| formula | functional | remark | result |
|---|---|---|---|
| I-42d AgInS2(101) on I-42d CdSnP2(101), fit 2 | r²SCAN+rVV10 with dielectric-dependent hybrid r²SCAN band edges | this method missed its lab check | valence band step from CdSnP<sub>2</sub> to AgInS<sub>2</sub> -0.65 eV; conduction band step from CdSnP<sub>2</sub> to AgInS<sub>2</sub> -0.18 eV |
| TaO<sub>2</sub> (100)/hexagonal Si<sub>3</sub>N<sub>4</sub> (10-10) stack | r²SCAN+rVV10 | - | minimum distance across the interface d<sub>min</sub> 1.63 Å; interface dipole potential -1.46 eV |
| Mo<sub>5</sub>Si<sub>3</sub> (110)/HfSe<sub>2</sub> (0001) stack | r²SCAN+rVV10 | - | minimum distance across the interface d<sub>min</sub> 2.59 Å; interface dipole potential -0.45 eV |
| GaN channel with a Nd<sub>2</sub>O<sub>3</sub> dielectric | r²SCAN with hybrid band edges | a learned potential made the glass; 4f levels left out | valence band discontinuity (barrier for holes) 0.129 eV |
| Au (001) on SiO<sub>2</sub> (110) (rutile type) | r²SCAN+rVV10 | - | interlayer distance at the interface 2.08 Å |
| InAlP<sub>2</sub> (001)/Lu<sub>3</sub>Si<sub>5</sub> interface | r²SCAN with HSE06 band edges | this method failed a lab check: a barrier's change between two contacts on one III–V crystal; this method failed a lab check: a barrier's change between two nitrides or other such compounds on Si or Ge | electron barrier height 0.85 eV; hole barrier height 1.39 eV |
| Tm on CdTe(110) | r²SCAN | - | interfacial energy σ -1.93 J/m^2 |
| ZnGa<sub>2</sub>O<sub>4</sub> (110)/BAs (110) stack | r²SCAN+rVV10 | - | W<sub>sep</sub> 1.89 J/m^2; minimum distance across the interface d<sub>min</sub> 1.41 Å; interface dipole potential -0.23 eV |